Computed values

When LaSb5O12 (space group R-3m) (biaxial ε∥ = +1.2%, (0001) plane) is calculated with revPBE, the E_strain is 2.437 meV/atom and the mean in-plane stress σ∥ (positive = tensile) is 2.111 GPa.
When VZr2HfO8 (space group C222) is calculated with GGA-PBEsol, the E_f is -3.22 eV per atom.
We ran SCAN on BeGeBi2 (space group P3m1) (remark: doubtful: it includes the strain energy of another functional's geometry) and found that its E_f is 0.27 eV per atom.
When BiFeSrPbO6 (space group F-43m) is calculated with WC (remark: not the ground state), the maximum spin magnetic moment on a single atom is 2.414 Bohr magnetons.
We ran PET-OMat-S (machine-learned potential) on Ni2FeMn (space group Pmmm) (remark: not the ground state; doubtful: it relaxed to a cell whose proportions differ from the given one's by over 8%) and found that its volume per atom is 11.7 A^3/atom.
When barium monoferrite (Fe2BaS4) is calculated with r²SCAN, the maximum spin magnetic moment on a single atom is 3.245 Bohr magnetons.
When MoW4C5 (space group Cm) (-3% [010] uniaxial strain, lateral dimensions fixed) is calculated with GGA-PBEsol, the calculated bandgap energy is 0.00 eV.
We ran PET-MAD-S 1.6 (machine-learned potential) on Hf2TiMoSi4 (space group Pmmm) (remark: without LO-TO splitting) and found that its ω_max(Γ) is 381 cm-1.
We ran r²SCAN on Cd3STe2 (space group Cm) (P = 1 GPa) and found that its maximum first-shell bond length around sulfur is 2.612 Å and its ΔV/V0 is -2.079 %.
When MnCrB8 (space group P2/m) is calculated with MS2, the density of states N(E) averaged over approximately EF ± 0.2 eV is 0.086 states/eV per atom, the spin polarisation near the Fermi level is 1.22 % and the maximum spin magnetic moment on a single atom is 0.590 Bohr magnetons.
When Nb3TaN4 (space group C2/m) (P = 2.5 GPa) is calculated with MACE-MPA-0 (machine-learned potential), the volume per atom is 11.1 A^3/atom.
We ran RPBE on CrNbSe2 (space group P-6m2) (biaxial ε∥ = +1%, (10-10) plane) (remark: not the ground state) and found that its magnetic moment per atom is 1.06 Bohr magnetons per atom.
When an isolated sheet of Al2SeS (-2% equibiaxial in-plane strain) is calculated with MACE-MPA-0 (machine-learned potential) (remark: without LO-TO splitting), the ω_max(Γ) is 433 cm-1.
We ran GGA-PBE on AlGa2P3 (space group C222) (biaxial ε∥ = -1.5%, (010) plane) and found that its unit-cell parameter a is 5.425 Å, its cell length b is 16.74 Å, its c lattice constant is 5.419 Å, its mass per unit volume is 3.501 g/cc, its average nearest-neighbor distance is 2.368 Å and its d_min(Al–first shell) is 2.366 Å.
When Ti2GeSi3 (space group C2) is calculated with MS2, the density of states N(E) averaged over approximately EF ± 0.2 eV is 0.354 states/eV per atom.
When Al2LuLaO6 (space group I-42m) is calculated with GGA-PBEsol (remark: without LO-TO splitting), the ω_max(Γ) is 758 cm-1.
When half-Heusler PtHfGe is calculated with GGA-PBE, the bulk modulus K is 151 GPa.
We ran r²SCAN on GaScO3 (space group Cm) and found that its calculated Eg^dir is 3.543 eV.
We ran SevenNet-l3i5 (machine-learned potential) on gamma′-Ni3Al (space group Pm-3m) and found that its E_f is -0.46 eV per atom. As measured, Ni3Al (Pm-3m) has a formation enthalpy of -150.8 kJ/mol, or -0.3907 eV/atom (α').
When hexagonal FeSe (space group P6_3/mmc) is calculated with GGA-PBE, the density of states N(E) averaged over approximately EF ± 0.2 eV is 1.157 states/eV per atom, the ⟨vF⟩ is 1.386 10⁵ m/s and the maximum spin magnetic moment on a single atom is 2.897 Bohr magnetons.
We ran rev-vdW-DF2 on BaGeCl4 (space group P4/nmm) and found that its calculated Eg^dir is 2.913 eV.
When CuCo (space group Pm-3m) is calculated with rev-vdW-DF2, the density of states N(E) averaged over approximately EF ± 0.2 eV is 0.903 states/eV per atom, the ⟨vF⟩ is 3.157 10⁵ m/s, the spin polarisation near the Fermi level is -71.79 % and the maximum spin magnetic moment on a single atom is 1.392 Bohr magnetons.
When an isolated sheet of GeO is calculated with r²SCAN, the harmonic mean of the directional hole effective masses is 2.369 m_e.
We ran r2SCAN+rVV10 on calcite-type AlBO3 (space group R-3c) and found that its calculated bandgap energy is 6.82 eV.